First-principles data

| compound | space group | case | theory | remark | result |
|---|---|---|---|---|---|
| gaseous In2(C7H17N2O)2(Me)4 (C7H17N2O has SMILES CN(C)CC([O-])CN(C)C) | - | from the crystal with space group P-1, 1 formula unit per primitive cell, an ordered model of a disordered crystal | rev-vdW-DF2 | - | lowest ω_harm 11 cm⁻¹ |
| gallium arsenide | F-43m | Zn dopant on the Ga sublattice at the As-core Lomer dislocation (pure edge), Burgers vector 1/2⟨110⟩, line along ⟨110⟩, glide plane (001), core structure: 5/7 ring, one defect per 16.0 Å of line | DFT (r2SCAN) | this method missed its lab check in Si; includes the potential of a charged line, which depends on the cell; the crystal between the cell's cores is strongly sheared | defect–dislocation interaction energy, attraction counted as positive, Fermi energy 0.24 eV above the valence band edge 0.71 eV; defect–dislocation interaction energy, attraction counted as positive, Fermi energy 0.37 eV above the valence band edge 0.71 eV |
| interstitial W in a-SiCN:H with 39 at.% H | - | mean over cells' lowest sites | HSE06 on r²SCAN geometries | not checked against measurements; the glass is a bond-switching model; inside a band | ε(+3/+2) − E_v -0.09 eV |
| SiBr2I2(ads) → SiBrI2(ads) + Br(ads) on HfSi(210) (Si termination, b < c < a setting) | - | - | harmonic transition-state theory on rev-vdW-DF2 | this method missed its lab check on barriers; it probably has a faster way to split | log10(k_rev/s⁻¹) at 300 °C, per site at unit coverages 7.1; log₁₀ of the surface reaction probability per collision from the gas phase at 300 °C 0.0 |
| the intermediate in the aqueous cleavage of the Sn-O bond of Sn(OH)F2-OSn(OH)3 (a cluster model of SnO2) by H3PO4 | - | 3 further explicit waters, etchant at 1 mol/L, a path on which the metal first binds the new group; at this point: with the bond whole and a new group other than water on the metal | B3LYP-D4/C-PCM | - | Sn–O distance to the leaving group 2.115 Å |
| isolated slab with 6 metal-atom layers built from bulk P42/nmc ZrO2 in the (101) orientation | - | indexed on a 3.6 × 3.6 × 5.2 Å cell, with 2 H2O taken up on each face, doped with 2 N for O and 1 O vacancy per 45 Å² cell, dopants in the middle layers | PBEsol on r²SCAN+rVV10 geometries | not checked against measurements | ΔE_sol (reactant NH3, product H2O) 2.666 eV per N |
| exit-channel complex of the gas-phase Al(C2H5)2Cl + Zn(C2H5)2 → Al(C2H5)3 + Zn(C2H5)Cl ligand exchange | - | singlet | ωB97X-D3(BJ) | - | d(Zn–Cl) for the bond formed by the reaction 2.47 Å; MBO(Zn–Cl) for the bond formed during the reaction 0.43 |
| 4H-SiC | P63mc | Be on Si's site next to Cl on C's site, on the hexagonal site of C and the quasi-cubic site of Si, net spin 1 μB at charge 0 and 0 μB at charge -1 | r²SCAN + one-dimensional multiphonon theory with HSE06 coupling | depends on the cell's size; from an extrapolated curve; other routes probably dominate; such values missed their lab check badly, and real capture can be far faster | hole capture cross-section σ_p at 300 K via direct multiphonon emission, defect charge q = -1 before capture 4.1e-24 cm² |
| β-silicon nitride | P6_3/m | Ir dopant on a Si site, charge +1, no free-carrier scattering, 1e20 defects/cm³ | HSE06 (partly with r²SCAN force constants) + T-matrix and Boltzmann transport | the same calculation in r2SCAN missed its lab check on dopants that give free carriers; the defect's scattering is probably a little low; this method makes the pure crystal's conductivity far too high | 300 K lattice thermal conductivity k_⊥c 40.0 W m⁻¹ K⁻¹; lattice contribution to the thermal conductivity in the c direction at 300 K 76.7 W m⁻¹ K⁻¹ |
| amorphous oxide with a metal composition of In:Ga:Zn = 1:3:6 | - | O atom (of a hydroxyl; neighbours Zn at 1.94 Å (which has 4 O), Zn at 1.99 Å (5 O), Zn at 2.07 Å (5 O); H at 0.991 Å; 0.99 Å from the defect) at interstitial H (charge +1; as a hydroxyl; nearest metals Zn at 2.3 Å, Zn at 2.4 Å, Zn at 2.5 Å, Ga at 2.8 Å and Zn at 2.8 Å) | r²SCAN with a full core hole | such values missed their lab check; a learned potential made the glass | O K-edge onset energy relative to that of the same atom in the defect-free cell 2.24 eV; O K-edge absorption centroid shift relative to the same atom without the defect 1.02 eV |
| GeO2 (amorphous) | - | reaction Ge-O + NH3 → Ge-NH2 + H-O of one molecule with one Ge-O bond, at one 1.76 Å bond picked for a low product, with the attacked Ge bonded to 4 O, and the leaving O to 2 Ge at an angle of 142° to the bond | transition-state theory on r²SCAN+rVV10 | not checked against measurements; a learned potential made the glass; may be several orders of magnitude too high; no tunnelling or back reaction | log10 of the rate constant in s⁻¹ from the pre-reaction complex at 25 °C 3.7; log10 of the reaction rate per bond in s⁻¹ at 25 °C, in equilibrium with the gas at 1 bar 3.7 |
| α-Al2O3 | R-3c | Re on Al's site, net spin 3 μB at charge +1 and 2 μB at charge 0 | DD-r²SCAN | such values missed their lab check | Franck–Condon energy E_FC in final charge state +1, from the ground-state geometry of initial charge state 0 1.15 eV; dimensionless Huang–Rhys coupling constant S for the defect relaxing in charge state +1 from its charge 0 geometry 13; ħω_eff, charge state q = +1, along the +1/0 configuration coordinate 81 meV; Franck–Condon energy E_FC in final charge state 0, from the ground-state geometry of initial charge state +1 1.13 eV; dimensionless Huang–Rhys coupling constant S for the defect relaxing in charge state 0 from its charge +1 geometry 13; ħω_eff, charge state q = 0, along the +1/0 configuration coordinate 79 meV |
| quartz (silica) | P3_221 | missing O atom neighboring interstitial H, net spin 0 μB at charge +1 and 1 μB at charge 0 | DD-r²SCAN | one charge is never the lowest (negative U); other motions may carry the capture; one vibration describes it poorly; from an extrapolated curve; such barriers missed their lab check, and real ones can be far lower | Marcus barrier height for hole trapping at the defect with charge 0 0.69 eV |
| hydroxylated wurtzite ZnO(0001), with 5.6 bridging OH per nm² | - | surface O atom (bonded to Zn, and to Ga of the adsorbate; accepting an H bond from O; 0.6 Å above the adsorbate-free surface's top heavy atom) beside the adsorbed product of the step O-Ga(NMe2)2* + H2O → O-Ga(NMe2)(OH)* + HNMe2 (earlier: Ga(NMe2)3 monomer binds at O-H and loses NMe2 as HNMe2), coverage 0.92 per nm² | PBEsol ΔSCF on r²SCAN+rVV10 geometries | its lab check passed, but had no case like this; the slab has an unscreened polarization field; the slab's own field lowers the top's lines by roughly 0.2 eV against the substrate's; the product may have lower forms | O 1s BE (vs. E_vac of the adsorbate-free surface, one-point calibration to experiment) 532.37 eV; XPS chemical shift of O 1s from the substrate component -1.16 eV |
| amorphous oxide with a metal composition of In:Ga:Zn = 10:1:1 | - | O atom (bonded to 1 In, 1 Ga and 1 Zn; 2.76 Å from the defect) at interstitial H (charge +1; as a hydroxyl; nearest metals In at 2.7 Å, In at 2.7 Å, In at 2.7 Å, In at 3.2 Å and In at 3.2 Å) | HSE06 on r²SCAN geometries | such values missed their lab check; a learned potential made the glass; the structure isn't a minimum in HSE06 | oxygen-17 quadrupolar coupling C_Q -4.51 MHz |
| molybdenite (molybdenum disulfide) | P6_3/mmc | F dopant on a S site neighboring a N dopant on a S site, 2H polytype, at the measured lattice, charge -1, Cs symmetry, local vibrational mode: the 3rd highest of 5 | RPBE | - | harmonic vibrational frequency 543 cm⁻¹ |
| gaseous P(iPr)Cl2 | - | name: dichloro(isopropyl)phosphine | binary-encounter-Bethe (BEB) theory on G0W0 levels//ωB97X-D3(BJ) | this method missed its lab check | peak electron-impact TICS 19.1 Å² |
| amorphous oxide with a metal composition of In:Ga:Zn = 3:2:1 | - | Ga atom (bonded to 4 O; 3.16 Å from the defect) at an O vacancy holding two H (charge 0; as two H on metals; the missing O was bonded to 1 In and 2 Ga; nearest metals Ga at 2.1 Å, In at 2.1 Å, Ga at 2.4 Å, Ga at 3.2 Å and In at 3.7 Å) | HSE06 on r²SCAN geometries | such values missed their lab check; a learned potential made the glass | quadrupole interaction constant C_Q of the ⁷¹Ga nucleus 22.8 MHz |
| a single Al adatom at an A step (with a square microfacet) of Zr(0001) | - | - | transition-state theory on PBEsol | the same calculation in r2SCAN+rVV10 missed its lab check on barriers | k_hop,down per path (T = 25 °C) 1.5e-07 s⁻¹; k_hop,down per path (T = 100 °C) 0.0013 s⁻¹; k_hop,down per path (T = 250 °C) 39 s⁻¹; k_hop,down per path (T = 400 °C) 12000 s⁻¹ |
| cubic Y2O3 | Ia-3 | Bi on Y's site, charge +1, spin 1/2, on the Y site with 6 O at a mean 2.28 Å, about S6 symmetry, nucleus: Y with 6 O at 2.28 to 2.30 Å, 5.31 Å from the atom with the most spin, mean of 6 alike | hybrid DFT (HSE06) | this charge is never the stable one | Voronoi atomic spin population ρ 0.000 electrons |
| hexagonal gallium nitride | - | Si dopant on a Ga site neighboring a missing Ga atom, net spin 1 μB at charge -1 and 0 μB at charge -2 | HISS + one-dimensional multiphonon theory with HSE06 coupling | from an extrapolated curve; other routes probably dominate; such values missed their lab check badly, and real capture can be far faster | hole capture cross-section σ_p at 300 K via direct multiphonon emission, defect charge q = -2 before capture 7.6e-21 cm² |
| free-standing (101) slab of monoclinic (P21/c) Hf0.5Zr0.5O2 with 8 cation layers | - | Hf and Zr in alternate planes, with 3 H2O taken up on each face per 41 Å² cell | one-shot HSE06 on r²SCAN+rVV10 orbitals and geometries | not checked against measurements; sensitive to the arrangement of H; the k-mesh can miss a band edge | E_vac − E_CBM(bulk) averaged over both faces 1.40 eV |
| adsorbate-free Cu (100) facet | - | surface Cu atom (bonded to 8 Cu, and to S of the adsorbate; 0.1 Å above the adsorbate-free surface's top heavy atom) beside intact adsorbed H2S, coverage 0.99 per nm² | r²SCAN+rVV10 | - | d_min(Cu–Cu) 2.55 Å; longest Cu–Cu bond length 2.56 Å; r(Cu_surf–S_ads) 2.34 Å |
| Si₂Ge≡Ge• centre near the SiO2/relaxed Si0.5Ge0.5(001) interface | - | 0.5 Å into the Si0.5Ge0.5 from interface 2, total charge 0, reaction: Ge• + H2O → Ge-OH + H | RPBE | one path at one site in one model; the released atom ends up bonded, not free; not checked against measurements | forward energy barrier 1.10 eV; E_TS − E_FS 0.71 eV; energy difference between final and initial states, E_f − E_i 0.39 eV |
| CdF2(111) | - | reaction Cd* + F* + Ga(NMe2)3(g) → Cd(NMe2)* + GaF(NMe2)2(g) at a top Cd atom (originally bonded to 7 F), 1.50 nm² cell | ωB97M-V//r²SCAN+rVV10 | not checked against measurements; a state may be metastable | ligand-uptake reaction energy 0.35 eV |
| reaction W(cyclo[CCHCHCHCH])(Cp)* → W(Cp)* + cyclo[CCHCHCHCH]* on W(110) | - | - | harmonic transition-state theory on r²SCAN+rVV10//rev-vdW-DF2 | the same calculation in rev-vdW-DF2 missed its lab check on barriers; an adsorbate's ring lies on the surface, and has nearly left its metal | log₁₀ of the forward rate constant k_f (s⁻¹) at 200 °C 2.1; log₁₀ of the forward rate constant k_f (s⁻¹) at 300 °C 4.0; log₁₀ of the forward rate constant k_f (s⁻¹) at 400 °C 5.4 |
| Cl-covered Si0.5Ge0.5(100)(2×1) (two Cl per dimer, one on each atom) | - | one impact of a neutral 5 eV H atom, incident along the normal, on a line that passes 0.53 Å from Cl 2.0 Å above the top and 1.22 Å from Ge at the top, slab at 0 K | r²SCAN molecular dynamics | one trajectory, not a mean | largest depth attained by H along the inward normal from the uppermost host atom (negative above it) -2.77 Å; closest-approach distance r_min of the projectile to any chlorine atom 0.98 Å; closest-approach distance r_min of the projectile to any germanium atom 3.10 Å; maximum recoil energy of any Si target atom 0.01 eV; maximum recoil energy of any Ge target atom 0.04 eV; maximum recoil energy of any Cl target atom 0.12 eV |
| gaseous GaEt2 | - | name: diethylgallium | binary-encounter-Bethe (BEB) theory on G0W0 levels//ωB97X-D3(BJ) | not checked against measurements | total cross section for ionization by electron impact at 50 eV 15.5 Å²; total cross section for ionization by electron impact at 70 eV 16.1 Å²; total cross section for ionization by electron impact at 100 eV 15.5 Å²; total cross section for ionization by electron impact at 200 eV 12.3 Å²; total cross section for ionization by electron impact at 500 eV 7.36 Å²; total cross section for ionization by electron impact at 1000 eV 4.55 Å² |
| cubic zinc sulfide | - | Cu dopant on a Zn site, net spin 1 μB at charge 0 and 0 μB at charge -1 | hybrid DFT (HSE06) | - | generalized coordinate change ΔQ, charge states 0/-1 2.18 amu^½ Å; largest atom displacement on changing charge state, 0/-1 0.10 Å |
| amorphous ternary oxide containing indium and gallium in a mole ratio of 1 to 2 | - | O atom (bonded to 1 In and 2 Ga at 1.86 to 2.15 Å), defect-free, quenched sample 5 | DFT (r2SCAN) | such values missed their lab check; a learned potential made the glass; the sign means little, as η is near 1 | oxygen-17 quadrupolar coupling C_Q 4.88 MHz; quadrupolar asymmetry parameter η_Q 0.90 |
| hafnon (hafnium silicate) | - | B dopant on a Si site neighboring a missing O atom, charge +1, Cs symmetry, local vibrational mode: the 3rd highest of 3, in a phonon gap | DFT (r2SCAN) | - | fraction of the mode's kinetic energy localized on the defect's B atom 0.72; fraction of the mode's kinetic energy on an O atom 1.39 Å from the defect's B (largest fraction among 3 such atoms) 0.10; fraction of the mode's kinetic energy on an O atom 1.39 Å from the defect's B (2nd largest fraction among 3 such atoms) 0.07; KE(O)/KE(mode) for O at 1.39 Å from defect B (3rd highest ratio of 3 such atoms) 0.07; inclination to the c axis of the motion of the boron atom in the defect 66 deg |
| HCOOH* → CHOH* + O* on acac-precovered Rh(111) (1.9 acac/nm²) | - | 1.57 nm² cell, acac: acetylacetonate | r²SCAN+rVV10//rev-vdW-DF2 | the same calculation in rev-vdW-DF2 missed its lab check on clean surfaces' barriers; the barrier may be too high, as the path starts above the reactants' lowest state; the slab's lower magnetic state isn't used | activation energy from the adsorbed reactant 1.13 eV; reverse activation energy relative to the separately adsorbed products 1.01 eV; apparent activation energy relative to the gas-phase reactant 0.12 eV |